formula; symmetry; theory; S-wave velocity of the polycrystalline material [km s⁻¹]; Debye temperature (elastic) [K]
ordered Sr0.5Ca1.5IrAuIn4; Cm, No. 8; PET-OMat-S (machine-learned potential); 1.628; 188.0
ordered PbSbO2I0.5Cl0.5; Amm2, No. 38; PBE0; 1.699; 203.5
TiNbTaBa3O9; P3m1, No. 156; SevenNet-l3i5 (machine-learned potential); 3.350; 461.7
CoAl3Mo2Ti6; Cmmm, No. 65; PET-OMat-S (machine-learned potential); 3.322; 441.7
GaAl5AuLa; P4mm, No. 99; PET-OMAD-S (machine-learned potential); 2.289; 284.7
Cu3PtYLa3; Pmm2, No. 25; r2SCAN; 1.316; 152.9
ScY5P2As3Sb; Cm, No. 8; r2SCAN; 3.260; 370.8
Cs2RbK2LiBi2; R3m; PBEsol; 1.181; 112.8